Relaxed structures from a DFT study of the As vacancy at the As core of the perfect 60° dislocation in GaAs (F-43m)

They can include metastable forms and reference structures, such as a clean host or a free molecule. Learned potentials proposed many of the starting structures, and made any amorphous part.

The defect in the dipole's cell (As287Ga288, charge +1), relaxed in r2SCAN:
575
Lattice="18.9511 -19.7375 -0.8986 22.6495 19.7375 0.508 0 0 16.0337" pbc="T T T"
As 24.822 -0.43 -0.232
As 16.023 -3.753 -0.023
As 22.996 -3.705 -0.005
Ga 18.28 -2.878 -0.035
Ga 25.308 -2.869 0.005
As 20.864 -6.987 0.142
Ga 23.172 -6.169 0.126
As 20.647 -16.852 0.214
Ga 23.023 -16.016 0.214
As 23.189 -13.551 0.235
As 25.606 -10.27 0.225
Ga 20.923 -9.448 0.212
As 27.957 -6.917 0.199
Ga 16.236 -6.189 0.196
As 30.338 -3.434 0.186
Ga 16.125 -16.028 0.271
As 16.275 -13.573 0.325
Ga 25.552 -12.76 0.253
Ga 18.578 -12.733 0.263
As 18.618 -10.277 0.255
Ga 27.953 -9.435 0.268
Ga 30.301 -5.989 0.27
Ga 14.054 -9.448 0.372
As 13.969 -7.017 0.364
As 11.786 -10.295 0.52
Ga 32.884 -2.738 0.496
Ga 9.543 -6.302 0.687
As 40.44 -0.43 0.67
As 33.509 -0.317 0.74
Ga 35.921 0.446 0.698
As 7.223 -7.003 0.752
As 36.466 2.869 0.842
Ga 5.255 -2.855 0.879
As 9.94 -3.908 0.988
Ga 32.142 3.966 1.012
Ga 34.448 7.037 0.964
As 5.793 -0.428 1.069
Ga 1.208 0.449 1.057
Ga 8.233 0.353 1.108
As 8.839 2.766 1.147
As 29.906 3.106 1.148
As 32.135 6.354 1.068
Ga 27.579 7.091 1.248
Ga 29.858 10.31 1.18
Ga 11.368 3.482 1.295
As 11.32 6.019 1.259
Ga 13.662 6.932 1.33
As 13.664 9.451 1.276
As 27.557 9.519 1.269
Ga 25.452 3.749 1.416
As 18.406 6.147 1.41
As 25.328 6.198 1.358
Ga 20.716 6.98 1.407
As 20.679 9.444 1.381
Ga 16.011 10.277 1.352
Ga 22.986 10.284 1.358
As 23.05 12.744 1.388
As 16.074 12.764 1.356
Ga 18.437 13.561 1.402
Ga 25.358 13.595 1.35
As 25.571 16.049 1.423
As 16.241 2.824 1.466
As 23.216 2.864 1.506
Ga 18.553 3.678 1.491
As 18.642 16.025 1.463
Ga 21.02 16.869 1.473
As 14.377 -0.525 1.559
Ga 16.647 0.372 1.637
As 21.36 -0.436 1.742
Ga 23.62 0.423 1.729
Ga 14.627 -2.958 1.82
As 28.273 -0.359 1.773
As 19.473 -3.716 1.981
Ga 21.761 -2.88 1.964
As 24.383 -6.975 2.147
Ga 19.68 -6.17 2.132
As 26.596 -3.657 2.053
Ga 28.946 -2.773 2.117
Ga 30.271 0.898 2.069
Ga 19.538 -16.015 2.226
Ga 22.038 -12.728 2.24
As 22.09 -10.264 2.219
Ga 24.421 -9.45 2.218
As 17.401 -7.007 2.196
Ga 26.712 -6.136 2.178
As 12.307 -3.9 2.188
As 17.204 -16.878 2.261
As 19.709 -13.558 2.26
Ga 15.177 -12.719 2.34
As 29.121 -10.311 2.293
Ga 17.475 -9.454 2.262
As 31.481 -6.883 2.306
As 15.188 -10.28 2.357
Ga 12.795 -6.291 2.394
Ga 33.862 -6.12 2.456
As 34.027 -3.635 2.507
Ga 10.625 -9.588 2.556
As 10.582 -7.204 2.646
Ga 36.468 -2.861 2.574
As 36.981 -0.43 2.691
Ga 39.363 0.425 2.682
Ga 6.091 -6.212 2.773
Ga 32.575 0.728 2.788
As 6.217 -3.782 2.862
Ga 8.527 -3.115 2.855
Ga 35.466 3.787 2.866
As 35.541 6.208 2.948
As 2.307 -0.409 3.043
As 33.175 3.083 2.985
As 9.085 -0.736 3.115
Ga 4.69 0.438 3.067
As 5.213 2.87 3.11
Ga 30.989 7.091 3.096
Ga 7.654 3.63 3.151
Ga 28.76 3.891 3.17
As 7.762 6.119 3.164
As 28.713 6.297 3.235
Ga 10.139 6.901 3.243
As 30.952 9.488 3.164
As 12.671 2.724 3.337
Ga 12.492 10.325 3.259
Ga 26.406 10.305 3.286
As 26.442 12.743 3.34
As 26.595 2.907 3.426
Ga 14.997 3.646 3.434
As 14.885 6.13 3.358
As 21.886 6.156 3.415
Ga 17.215 6.972 3.401
Ga 24.166 7.005 3.365
As 17.189 9.449 3.364
As 24.124 9.456 3.353
Ga 19.52 10.268 3.384
As 19.588 12.734 3.402
Ga 21.919 13.57 3.4
Ga 24.477 16.894 3.439
Ga 13.145 0.266 3.485
As 19.759 2.851 3.521
Ga 22.037 3.698 3.494
As 22.134 16.029 3.462
As 17.858 -0.443 3.69
Ga 20.135 0.4 3.697
Ga 27.04 0.491 3.724
As 24.818 -0.436 3.774
As 15.883 -3.761 3.916
Ga 18.182 -2.892 3.898
As 22.992 -3.71 3.992
Ga 25.305 -2.873 4.009
As 20.86 -6.988 4.145
Ga 23.169 -6.173 4.131
As 20.651 -16.854 4.22
Ga 23.029 -16.022 4.219
As 23.19 -13.555 4.243
As 25.606 -10.272 4.235
Ga 20.921 -9.448 4.218
As 27.957 -6.918 4.209
Ga 16.222 -6.187 4.181
As 30.339 -3.435 4.195
Ga 16.125 -16.032 4.276
As 16.275 -13.577 4.327
Ga 25.553 -12.762 4.263
Ga 18.578 -12.736 4.27
As 18.618 -10.28 4.26
Ga 27.953 -9.436 4.278
Ga 30.302 -5.99 4.278
Ga 14.051 -9.483 4.375
As 13.976 -7.055 4.372
Ga 11.585 -3.068 4.395
As 11.163 -0.677 4.412
As 11.782 -10.314 4.537
Ga 32.888 -2.739 4.505
Ga 9.462 -6.384 4.663
As 40.448 -0.429 4.674
As 33.508 -0.318 4.748
Ga 35.92 0.444 4.705
As 7.155 -7.063 4.758
As 36.465 2.866 4.85
As 9.428 -3.998 4.86
Ga 5.213 -2.853 4.895
Ga 32.14 3.961 5.022
Ga 34.447 7.021 4.981
As 5.737 -0.435 5.085
Ga 1.223 0.445 5.054
Ga 8.152 0.352 5.081
As 32.132 6.348 5.077
As 8.832 2.758 5.16
As 29.904 3.102 5.157
Ga 29.811 10.266 5.189
Ga 11.36 3.472 5.299
As 11.32 6.015 5.268
Ga 13.659 6.934 5.339
Ga 27.562 7.066 5.257
As 13.664 9.452 5.285
As 27.521 9.486 5.277
Ga 25.444 3.736 5.424
As 18.412 6.158 5.418
As 25.313 6.182 5.367
Ga 20.72 6.986 5.415
As 20.68 9.448 5.388
Ga 16.012 10.277 5.359
Ga 22.985 10.284 5.365
As 23.043 12.742 5.395
As 16.075 12.765 5.365
Ga 18.439 13.561 5.409
Ga 25.347 13.592 5.359
As 25.541 16.045 5.432
As 16.257 2.846 5.477
As 23.207 2.856 5.513
Ga 18.561 3.694 5.502
As 18.645 16.025 5.47
Ga 21.025 16.87 5.478
As 14.442 -0.522 5.57
As 21.344 -0.44 5.74
Ga 16.675 0.4 5.669
Ga 23.608 0.415 5.731
As 28.275 -0.362 5.779
As 19.434 -3.714 5.938
Ga 21.733 -2.885 5.939
Ga 14.905 -2.93 6.001
Ga 19.671 -6.164 6.13
As 26.593 -3.659 6.058
Ga 28.944 -2.775 6.124
Ga 30.272 0.894 6.077
Ga 19.537 -16.017 6.232
Ga 22.036 -12.729 6.246
As 22.087 -10.264 6.226
Ga 24.419 -9.452 6.227
As 17.392 -7.001 6.19
As 24.38 -6.976 6.154
Ga 26.71 -6.138 6.186
As 17.201 -16.874 6.271
As 19.707 -13.558 6.268
Ga 15.181 -12.734 6.346
As 29.121 -10.313 6.304
Ga 17.471 -9.452 6.262
As 31.482 -6.883 6.315
As 12.744 -3.879 6.348
As 15.194 -10.3 6.36
Ga 12.86 -6.29 6.412
Ga 33.864 -6.119 6.465
As 34.031 -3.635 6.517
Ga 10.637 -9.537 6.561
As 10.608 -7.138 6.63
Ga 36.476 -2.861 6.584
As 36.98 -0.429 6.698
Ga 39.361 0.427 6.685
Ga 6.071 -6.214 6.783
Ga 32.575 0.724 6.798
As 6.143 -3.781 6.9
Ga 8.428 -3.081 6.882
Ga 35.467 3.779 6.877
As 33.175 3.079 6.994
As 35.544 6.198 6.961
As 9.055 -0.718 7.121
As 2.291 -0.41 7.059
Ga 4.668 0.438 7.087
As 5.209 2.867 7.122
Ga 30.997 7.104 7.104
Ga 7.652 3.626 7.159
Ga 28.762 3.896 7.179
As 7.762 6.115 7.175
As 28.719 6.303 7.242
As 30.964 9.505 7.167
As 12.673 2.717 7.335
Ga 10.14 6.898 7.251
Ga 12.492 10.325 7.268
Ga 26.396 10.301 7.297
As 26.598 2.909 7.433
Ga 14.996 3.65 7.44
As 14.885 6.132 7.366
As 21.887 6.161 7.425
Ga 17.216 6.974 7.41
Ga 24.166 7.006 7.375
As 17.189 9.45 7.373
As 24.116 9.455 7.364
Ga 19.52 10.269 7.393
As 19.586 12.734 7.412
As 26.427 12.737 7.351
Ga 21.917 13.568 7.41
Ga 13.148 0.254 7.466
As 19.769 2.864 7.53
Ga 22.045 3.706 7.503
As 22.126 16.027 7.474
Ga 24.463 16.894 7.456
As 17.898 -0.44 7.707
Ga 20.159 0.418 7.712
Ga 27.043 0.492 7.728
As 24.82 -0.434 7.775
As 16.094 -3.748 8.019
As 22.976 -3.707 7.984
Ga 18.329 -2.879 7.96
Ga 25.294 -2.874 8.007
As 20.852 -6.983 8.149
Ga 23.163 -6.168 8.135
As 20.645 -16.857 8.229
Ga 23.022 -16.019 8.226
As 25.605 -10.273 8.243
Ga 20.916 -9.445 8.224
As 27.955 -6.919 8.217
Ga 16.263 -6.191 8.207
As 30.337 -3.436 8.202
Ga 16.124 -16.025 8.29
As 16.271 -13.567 8.348
As 23.187 -13.554 8.251
Ga 25.552 -12.765 8.272
Ga 18.575 -12.731 8.277
As 18.611 -10.273 8.267
Ga 27.952 -9.438 8.287
Ga 30.301 -5.991 8.287
Ga 14.076 -9.507 8.388
As 14.024 -7.092 8.376
Ga 11.637 -3.035 8.367
As 11.148 -0.662 8.415
As 11.789 -10.302 8.535
Ga 32.887 -2.739 8.514
Ga 9.474 -6.379 8.661
As 40.432 -0.43 8.682
Ga 35.924 0.444 8.717
As 7.165 -7.058 8.756
As 9.48 -3.993 8.804
As 33.511 -0.318 8.759
Ga 5.169 -2.853 8.93
As 36.466 2.868 8.864
Ga 32.14 3.962 9.03
Ga 34.446 7.032 8.984
As 5.717 -0.439 9.103
Ga 8.142 0.345 9.101
Ga 1.194 0.445 9.06
As 32.133 6.35 9.083
As 8.825 2.751 9.174
As 29.904 3.104 9.166
Ga 29.817 10.271 9.192
Ga 11.357 3.459 9.295
As 11.32 6.007 9.277
Ga 13.658 6.933 9.346
Ga 27.567 7.071 9.264
As 13.664 9.452 9.294
As 27.526 9.491 9.283
Ga 25.451 3.742 9.432
As 18.413 6.16 9.427
As 25.319 6.187 9.375
Ga 20.72 6.988 9.424
As 20.677 9.448 9.399
Ga 16.012 10.278 9.369
Ga 22.982 10.283 9.376
As 23.037 12.74 9.408
As 16.076 12.765 9.374
Ga 18.441 13.561 9.42
Ga 25.34 13.587 9.372
As 16.26 2.845 9.481
As 23.216 2.863 9.522
Ga 18.565 3.696 9.511
As 18.651 16.024 9.484
As 25.513 16.04 9.46
Ga 21.034 16.866 9.498
As 14.446 -0.524 9.583
As 21.377 -0.436 9.745
Ga 16.685 0.396 9.665
Ga 23.63 0.424 9.739
As 28.272 -0.36 9.788
As 19.506 -3.711 9.998
Ga 14.963 -2.923 10.019
Ga 21.784 -2.881 9.974
As 26.585 -3.656 10.063
Ga 28.938 -2.773 10.129
Ga 30.271 0.896 10.084
Ga 19.537 -16.015 10.24
As 22.085 -10.26 10.233
Ga 24.416 -9.448 10.233
As 17.409 -7.003 10.22
As 24.376 -6.972 10.16
Ga 19.689 -6.165 10.151
Ga 26.706 -6.135 10.192
As 17.203 -16.875 10.279
As 19.707 -13.555 10.275
Ga 22.035 -12.726 10.254
As 29.12 -10.319 10.312
Ga 17.476 -9.45 10.28
As 31.48 -6.885 10.324
As 12.813 -3.924 10.273
Ga 15.177 -12.711 10.372
As 15.189 -10.272 10.404
Ga 12.894 -6.323 10.398
Ga 33.861 -6.121 10.474
As 34.028 -3.637 10.525
Ga 10.644 -9.535 10.562
As 10.624 -7.139 10.625
Ga 36.47 -2.862 10.592
As 36.983 -0.431 10.71
Ga 39.364 0.427 10.701
Ga 6.085 -6.219 10.785
Ga 8.472 -3.104 10.846
Ga 32.575 0.729 10.807
As 6.179 -3.787 10.902
Ga 35.465 3.792 10.887
As 33.174 3.086 11.005
As 35.541 6.215 10.971
As 2.255 -0.409 11.064
Ga 4.607 0.445 11.072
As 5.196 2.864 11.129
Ga 31 7.107 11.111
As 8.999 -0.725 11.174
Ga 7.644 3.615 11.172
Ga 28.765 3.899 11.189
As 7.758 6.108 11.185
As 30.97 9.507 11.17
As 28.722 6.306 11.25
Ga 10.137 6.888 11.258
Ga 12.49 10.322 11.277
Ga 26.403 10.303 11.305
As 12.675 2.74 11.357
As 26.6 2.912 11.443
As 14.888 6.138 11.375
As 21.892 6.167 11.433
Ga 17.219 6.979 11.418
Ga 24.171 7.01 11.383
As 17.19 9.453 11.383
As 24.122 9.459 11.372
Ga 19.522 10.271 11.404
As 19.588 12.736 11.424
As 26.437 12.74 11.358
Ga 21.92 13.569 11.426
Ga 13.295 0.337 11.535
As 19.777 2.869 11.538
Ga 15.015 3.66 11.45
Ga 22.05 3.712 11.511
As 22.138 16.026 11.501
Ga 24.484 16.887 11.5
As 17.941 -0.432 11.692
Ga 20.191 0.424 11.707
Ga 27.044 0.496 11.742
As 24.822 -0.432 11.791
As 16.097 -3.736 12.048
As 22.998 -3.705 12.018
Ga 18.334 -2.868 11.986
Ga 25.309 -2.87 12.028
As 20.645 -16.851 12.239
Ga 23.02 -16.017 12.235
As 25.603 -10.269 12.249
Ga 20.921 -9.445 12.236
As 20.863 -6.984 12.168
As 27.954 -6.917 12.223
Ga 16.253 -6.177 12.221
Ga 23.171 -6.168 12.15
As 30.334 -3.434 12.209
As 11.253 -0.835 12.158
Ga 16.125 -16.028 12.297
As 23.187 -13.551 12.259
Ga 25.55 -12.76 12.278
Ga 18.578 -12.732 12.288
As 18.617 -10.276 12.281
Ga 27.951 -9.436 12.293
Ga 30.299 -5.989 12.294
Ga 11.775 -3.221 12.329
As 16.275 -13.573 12.354
Ga 14.059 -9.429 12.429
As 13.987 -6.994 12.451
Ga 32.884 -2.738 12.52
As 11.789 -10.273 12.552
Ga 9.487 -6.411 12.668
As 40.439 -0.43 12.699
Ga 35.922 0.445 12.723
As 7.173 -7.066 12.76
As 9.549 -4.027 12.765
As 33.51 -0.318 12.766
As 36.466 2.869 12.868
Ga 5.292 -2.878 12.981
Ga 32.143 3.974 13.041
Ga 34.449 7.055 12.997
As 5.641 -0.431 13.078
Ga 8.004 0.304 13.133
Ga 1.208 0.451 13.087
As 32.138 6.364 13.095
As 8.796 2.705 13.183
As 29.907 3.115 13.178
Ga 29.823 10.266 13.198
Ga 11.343 3.443 13.325
As 11.313 5.995 13.288
Ga 27.568 7.071 13.273
As 13.66 9.445 13.302
As 27.531 9.49 13.291
Ga 25.449 3.743 13.442
As 18.421 6.172 13.436
As 25.319 6.187 13.384
Ga 13.654 6.923 13.357
Ga 20.728 6.996 13.433
As 20.686 9.456 13.409
Ga 16.008 10.273 13.378
Ga 22.992 10.289 13.386
As 23.053 12.746 13.419
As 16.073 12.762 13.383
Ga 18.436 13.559 13.43
Ga 25.36 13.592 13.384
As 16.279 2.861 13.49
As 23.214 2.862 13.531
Ga 18.577 3.713 13.518
As 18.641 16.023 13.492
As 25.593 16.04 13.492
Ga 21.018 16.868 13.505
As 14.555 -0.461 13.595
Ga 16.771 0.424 13.65
As 21.362 -0.436 13.766
As 28.276 -0.355 13.799
Ga 23.621 0.422 13.754
As 19.491 -3.711 14.023
Ga 14.85 -2.91 13.978
Ga 21.774 -2.879 13.994
As 26.595 -3.654 14.079
Ga 28.945 -2.77 14.142
Ga 30.273 0.905 14.094
As 22.089 -10.262 14.244
Ga 24.419 -9.448 14.243
As 17.404 -7.002 14.229
As 24.382 -6.972 14.173
Ga 19.684 -6.166 14.163
Ga 26.711 -6.134 14.203
As 17.203 -16.876 14.288
Ga 19.537 -16.013 14.252
As 19.708 -13.555 14.285
Ga 22.037 -12.726 14.264
As 29.119 -10.314 14.318
Ga 17.477 -9.448 14.29
As 31.479 -6.884 14.331
Ga 15.18 -12.718 14.371
As 15.193 -10.28 14.399
Ga 12.834 -6.058 14.453
Ga 33.86 -6.12 14.481
As 12.633 -3.598 14.54
As 34.024 -3.636 14.533
Ga 10.656 -9.49 14.583
Ga 36.465 -2.861 14.6
Ga 11.268 -0.821 14.647
As 10.637 -7.083 14.663
As 36.979 -0.429 14.717
Ga 39.36 0.427 14.71
Ga 6.109 -6.227 14.798
Ga 32.576 0.729 14.813
Ga 8.745 -3.169 14.911
Ga 35.467 3.789 14.891
As 6.37 -3.815 14.961
As 33.177 3.084 15.01
As 35.544 6.211 14.973
As 8.928 -0.763 15.101
As 2.289 -0.408 15.086
Ga 4.665 0.449 15.124
As 5.202 2.875 15.14
Ga 31.007 7.126 15.124
Ga 7.645 3.626 15.168
Ga 28.766 3.91 15.199
As 7.759 6.115 15.19
As 30.985 9.532 15.183
As 28.729 6.319 15.26
Ga 10.136 6.896 15.264
Ga 12.49 10.323 15.284
Ga 26.413 10.304 15.316
As 12.658 2.683 15.375
As 14.88 6.117 15.383
As 21.891 6.164 15.442
Ga 17.211 6.967 15.427
Ga 24.171 7.01 15.393
As 17.187 9.445 15.391
As 24.129 9.46 15.382
Ga 19.519 10.267 15.412
As 19.587 12.733 15.431
As 26.456 12.742 15.37
Ga 21.919 13.569 15.429
Ga 13.227 0.228 15.53
As 19.77 2.862 15.546
As 26.603 2.918 15.452
Ga 14.993 3.628 15.454
Ga 22.046 3.707 15.521
As 22.13 16.027 15.496
Ga 24.471 16.892 15.482
As 17.9 -0.438 15.726
Ga 20.163 0.414 15.735
Ga 27.044 0.499 15.75
